First-principles data

Task: estimate the GGA-PBEsol result for a neutral Nb-on-Ge antisite in A15 Nb3Ge (space group Pm-3n) (32-atom cell, Nb-rich).
Answer: E_f -0.64 eV

Q: What does SevenNet-0 (machine-learned potential) give for a neutral Ge monovacancy in GeSiO4 (space group No. 65) (24-atom cell, from the pure elements)?
A: The E_f is 10.92 eV.

Q: What does PBE+D3 give for a neutral Mg-on-Al antisite defect in magnesium indium aluminum oxide MgInAlO4 (space group No. 160) (28-atom cell, from the pure elements) (remark: doubtful: it includes the strain energy of another functional's geometry)?
A: The E_f is 3.30 eV.

Q: What does MACE-MPA-0 (machine-learned potential) give for a neutral Si monovacancy (site 2 of 2) in TaSiC2 (space group No. 156) (under +1.5% of biaxial strain in the (0001) plane (on the ordered crystal's own axes), 32-atom cell, from the pure elements)?
A: The E_f is 4.82 eV.

Task: estimate the PW91 result for a neutral As monovacancy (site 1 of 3) in In5GaAs3Sb3 (space group No. 6) (24-atom cell, from the pure elements) (remark: doubtful: it includes the strain energy of another functional's geometry).
Answer: E_f 1.63 eV

Q: What does r2SCAN meta-GGA give for a neutral In vacancy (site 2 of 2) in YSc5In2N8 (space group R3m) (48-atom cell, from the pure elements)?
A: The E_f is 5.60 eV.

Q: What does PBE+D3(BJ) give for a neutral Ga-on-Al antisite (site 1 of 5) in GaAl5N6 (space group Cm) (36-atom cell, from the pure elements) (remark: doubtful: it includes the strain energy of another functional's geometry)?
A: The E_f is 1.94 eV.

Q: What does PET-OMat-S (machine-learned potential) give for a neutral N monovacancy in zirconium nitride ZrN (space group No. 63) (under +2.25% of biaxial strain in the (10-10) plane, 32-atom cell, Zr-rich)?
A: The E_f is -0.03 eV.

Q: What does PET-OMat-S (machine-learned potential) give for a neutral Se-on-Cu antisite defect in copper zinc selenide CuZnSe2 (space group No. 160) (28-atom cell, from the pure elements)?
A: The E_f is 0.72 eV.

Task: estimate the PBE+D3 result for a neutral Se monovacancy (next to 3 Ga) in InGaSeTe (space group No. 156) (32-atom cell, from the pure elements) (remark: doubtful: it includes the strain energy of another functional's geometry).
Answer: E_f 2.75 eV

Task: estimate the MACE-MPA-0 (machine-learned potential) result for a neutral Se monovacancy in HfSiSe (space group No. 129) (24-atom cell, from the pure elements) (remark: doubtful: it relaxed to a cell whose proportions differ from the given one's by over 8%).
Answer: E_f 3.29 eV

Task: estimate the DFT-LDA result for a neutral Se monovacancy in Zn2SSe (space group No. 115) (under -1% of biaxial strain in the (001) plane, 32-atom cell, from the pure elements) (remark: doubtful: it includes the strain energy of another functional's geometry).
Answer: E_f 3.96 eV

Task: estimate the r2SCAN meta-GGA result for a neutral W vacancy in TiW (space group Pm-3m) (32-atom cell, W-rich).
Answer: E_f 1.61 eV

Q: What does GGA-PBE give for a neutral O monovacancy (site 1 of 2) in gallium aluminum oxide GaAl3O6 (space group No. 146) (40-atom cell, from the pure elements) (remark: doubtful: it includes the strain energy of another functional's geometry)?
A: The E_f is 6.39 eV.

Q: What does GGA-PBE give for a neutral Cd-on-P antisite defect in Cd2PCl (space group No. 160) (28-atom cell, from the pure elements) (remark: doubtful: it includes the strain energy of another functional's geometry)?
A: The E_f is 1.44 eV.

Q: What does SevenNet-l3i5 (machine-learned potential) give for a neutral Ta monovacancy in a sheet of tantalum sulfide TaS2 (36-atom cell, Ta-rich)?
A: The E_f is 4.52 eV.

Task: estimate the PET-OMat-S+D3(BJ) (machine-learned potential) result for a neutral Ga monovacancy in In3GaTe2Se2 (space group No. 156) (32-atom cell, from the pure elements).
Answer: E_f 1.76 eV

Q: What does GGA-PBEsol give for a neutral Al-on-In antisite defect in copper indium aluminum oxide Cu2InAlO4 (space group No. 166) (32-atom cell, from the pure elements) (remark: doubtful)?
A: The E_f is -4.21 eV.

Q: What does PBE+D3(BJ) give for a neutral Se monovacancy (site 6 of 6) in WMoSe3Te (space group No. 156) (36-atom cell, from the pure elements)?
A: The E_f is 3.24 eV.

Q: What does LAK give for a neutral W monovacancy in tungsten molybdenum nitride WMoN2 (space group No. 187) (36-atom cell, from the pure elements) (remark: doubtful: it includes the strain energy of another functional's geometry)?
A: The E_f is -2.44 eV.

Q: What does PET-MAD-S 1.6 (machine-learned potential) give for a neutral Mg interstitial in CaMg14Nb (space group P-6m2) (48-atom cell, from the pure elements)?
A: The E_f is 1.25 eV.

Task: estimate the BLYP result for a neutral P monovacancy in Ca3PI3 (space group No. 214) (28-atom cell, from the pure elements) (remark: doubtful: it includes the strain energy of another functional's geometry).
Answer: E_f 5.03 eV

Q: What does PET-OMat-S (machine-learned potential) give for a neutral Al-on-Ga antisite defect (site 1 of 2) in indium gallium aluminum nitride In2GaAlN4 (space group No. 156) (48-atom cell, from the pure elements)?
A: The E_f is -1.71 eV.

Q: What does GGA-PBE give for a neutral Cr vacancy in C15 NbCr2 (space group Fd-3m) (24-atom cell, Nb-rich)?
A: The E_f is 2.61 eV.

Task: estimate the MACE-MPA-0 (machine-learned potential) result for a neutral Na monovacancy in Na3SbO3 (space group No. 217) (28-atom cell, from the pure elements).
Answer: E_f 2.29 eV

Q: What does PBE+D3(BJ) give for a neutral Se-on-S antisite (site 1 of 4) in Sn2S2SeTe (space group P3m1) (36-atom cell, from the pure elements)?
A: The E_f is 0.21 eV.

Q: What does GGA-PBEsol give for a neutral Ti monovacancy (site 3 of 4) in titanium nitride Ti8N5 (space group No. 115) (26-atom cell, Ti-rich)?
A: The E_f is 4.62 eV.

Q: What does GGA-PBEsol give for a neutral Pt monovacancy in lithium platinum osmium oxide Li2PtOsO6 (space group No. 148) (40-atom cell, from the pure elements) (remark: doubtful: it includes the strain energy of another functional's geometry)?
A: The E_f is 0.87 eV.

Q: What does SevenNet-l3i5 (machine-learned potential) give for a neutral N monovacancy (site 3 of 6) in gallium aluminum nitride GaAl2N3 (space group No. 8) (36-atom cell, from the pure elements)?
A: The E_f is 5.77 eV.

Task: estimate the r2SCAN meta-GGA result for a neutral P-on-As antisite defect in Al2PAs (space group No. 115) (32-atom cell, from the pure elements) (remark: doubtful: it includes the strain energy of another functional's geometry).
Answer: E_f -0.18 eV

Task: estimate the GGA-PBEsol result for a neutral Pb monovacancy in Pb2SSe (space group No. 166) (28-atom cell, from the pure elements).
Answer: E_f 2.26 eV

Q: What does GGA-PBEsol give for a neutral Zr monovacancy (site 1 of 2) in zirconium titanium nitride ZrTiN2 (space group No. 65) (32-atom cell, from the pure elements) (remark: doubtful)?
A: The E_f is 3.36 eV.